Calculated properties

Q: What does PET-OMat-S (machine-learned potential) give for LaCuGe2 (R-3m)?
A: The incompressibility is 79 GPa.

Task: estimate the PBEsol result for Zr2GaSb3 (P-4m2) ([100]–[001] shear strain: +3.6%).
Answer: average DOS within approximately ±0.2 eV of the Fermi level 0.369 states/eV per atom, strain energy 5.589 meV atom⁻¹ and shearing stress (τ) 2.253 GPa